Computed values

[GGA-PBEsol] NaCu₇O₄ (C2/m, #12): mean Na-site bond distance (CN = 2) = 2.177 angstrom
[GGA-PBEsol] NaFeS2O8 (C2/m): mean Na-site bond distance (CN = 2) = 2.381 angstrom